First-principles data

Crystal, Case, Functional, Remark, Result
clean Ru(0001), "N atom (bonded to H, and to 3 Ru of the surface) of intact adsorbed NH, areal coverage of 0.99 per square nanometer", r²SCAN+rVV10, -, bond length N-H 1.02 Å; bond length N-Ru (to the surface) 2.00 Å; height above the adsorbate-free surface's top heavy atom 1.2 Å
α-cristobalite SiO2(101) with 4.9 single silanols per nm², "N atom (in H3N2Ru; bonded to 2 H, N and Ru) of the adsorbed product of the step O-Ru(C5H5)* + N2H4 → O-Ru(NHNH2)* + CpH (earlier: RuCp2 binds at O-H and loses Cp as CpH), coverage 0.61 per nm²", r²SCAN+rVV10, the product may have lower forms, bond length N-H 1.02 Å; bond length N-N 1.42 Å; bond length N-Ru 2.03 Å; height above the adsorbate-free surface's top heavy atom 1.3 Å
"β-Si3N4(0001) (6.0 NH2/nm², 6.0 NH/nm²)", "surface N atom (bonded to H and Si, and to Si of the adsorbate; donating an H bond to N; level with the adsorbate-free surface's top heavy atom) beside the adsorbed product of the step N-H* + SiMe2(NMe2)2 → N-SiMe2(NMe2)* + HNMe2, areal coverage of 0.67 per square nanometer", r²SCAN+rVV10, the product may have lower forms, bond length N-H 1.02 Å; bond length N-Si 1.72 Å; bond length N-Si (to the adsorbate) 1.72 Å; hydrogen-bond length from H to its acceptor (donated to N) 1.98 Å
"(NH2 + H)/AlN(10-10) (one Al-NH2 bond per top Al, one N-H bond per top N)", "surface N atom (bonded to 2 H and Al, and to Al of the adsorbate; donating 2 H bonds to N; level with the adsorbate-free surface's top heavy atom; one of 2 alike) beside the adsorbed product of the step N-H* + AlBr3 → N-AlBr2* + HBr, areal coverage of 1.08 per square nanometer", r²SCAN+rVV10, the product may have lower forms, bond length N-H 1.02 Å; bond length N-Al 1.90 Å; bond length N-Al (to the adsorbate) 2.04 Å; shortest hydrogen-bond length from H to its acceptor (donated to N) 2.23 Å
amorphous Al2O3 surface with OH at an areal density of 7.2 nm⁻², "N atom (bonded to 2 H and C, and to Al of the surface) of intact adsorbed aniline, areal coverage of 0.90 per square nanometer", r²SCAN+rVV10, "one small patch, and a learned potential made the glass; the surface is metastable, as it has a lower form", bond length N-H 1.02 Å; bond length N-C 1.44 Å; bond length N-Al (to the surface) 2.11 Å; height above the adsorbate-free surface's top heavy atom 0.0 Å
unpassivated silicon (100) in the p(2×2) tilted-dimer structure, "N atom (bonded to H and 2 C, and to Si of the surface) of intact adsorbed HNMe2, areal coverage of 0.85 per square nanometer", r²SCAN+rVV10, -, bond length N-H 1.03 Å; shortest bond length N-C 1.48 Å; longest bond length N-C 1.49 Å; bond length N-Si (to the surface) 1.94 Å; height above the adsorbate-free surface's top heavy atom 1.4 Å